Computed values

RuCu3 (space group #187) was studied in HISS+SOC (remark: doubtful), where its average Fermi velocity equals 6.302 10⁵ m/s.

GaSn (space group P-6m2) was studied in DFT (PBEsol) (remark: doubtful), where its average Fermi velocity equals 12.82 10⁵ m/s.

Within SOGGA, Pt2AgZn (space group P4/mmm) (at 6 GPa) (remark: doubtful) is found to have an average Fermi velocity of 9.348 10⁵ m/s.

Within DFT (LDA), CaSn2Sb (space group #123) (remark: doubtful) is found to have an average Fermi velocity of 7.122 10⁵ m/s.

Within DFT (r2SCAN), LaSbAs (space group #187) (remark: doubtful) is found to have an average Fermi velocity of 6.967 10⁵ m/s.

Ag3In (space group Pmm2) was studied in DFT (r2SCAN) (remark: doubtful: the cells may differ in a second way, such as a distortion that only some of them made, so their differences needn't come from the stated change), where its average Fermi velocity equals 10.59 10⁵ m/s, its ħω_p (directional average) equals 7.963 eV and its product of resistivity and electron mean free path, averaged over directions equals 10.43 10⁻¹⁶ Ω m².

Within DFT (PBEsol), AgInS2 (space group P3m1) (on the lattice of AgInSe2) is found to have an average Fermi velocity of 2.705 10⁵ m/s, a ħω_p (directional average) of 1.858 eV, a basal-plane Drude plasma energy ħω_p of 2.203 eV, a Drude ħω_p (c-axis component) of 0.803 eV, a product of resistivity and electron mean free path, averaged over directions of 55.81 10⁻¹⁶ Ω m² and an ab-plane ρ × λ of 39.27 10⁻¹⁶ Ω m².

RuRhGa2 (space group #225) was studied in DFT (LDA) (remark: doubtful), where its average Fermi velocity equals 7.828 10⁵ m/s.

Within DFT (PBEsol), Ga2Si (space group #12) (remark: doubtful) is found to have an average Fermi velocity of 12.41 10⁵ m/s.

Within BLYP, Nb2MoZn (space group #123) (remark: doubtful) is found to have an average Fermi velocity of 3.738 10⁵ m/s.

LaTi2Ni (space group P4/mmm) was studied in DFT (r2SCAN) (remark: doubtful), where its average Fermi velocity equals 2.301 10⁵ m/s.

Within DFT (LDA), Y2TeSe (space group R3m) (+0.75% uniaxial strain along [11-20]) (remark: doubtful) is found to have an average Fermi velocity of 2.820 10⁵ m/s.

ordered In0.5Ga0.5 (space group #123) was studied in DFT (PBEsol) (remark: doubtful), where its average Fermi velocity equals 14.82 10⁵ m/s.

NbCu2 (space group #139) was studied in r2SCAN+SOC (remark: doubtful), where its average Fermi velocity equals 5.178 10⁵ m/s.

Within DFT (r2SCAN), Mn2FeGa (space group F-43m) (-3% biaxial strain in the (001) plane) is found to have an average Fermi velocity of 2.472 10⁵ m/s and a largest single-site spin moment (m_max) of 3.345 μB.

1T-silicon ditelluride (space group #164) (under uniaxial strain of +2% in the [11-20] direction, other dimensions fixed) was studied in optB88-vdW, where its average Fermi velocity equals 4.226 10⁵ m/s, its E_strain equals 2.883 meV atom⁻¹ and its uniaxial stress (tension positive) equals 1.467 GPa.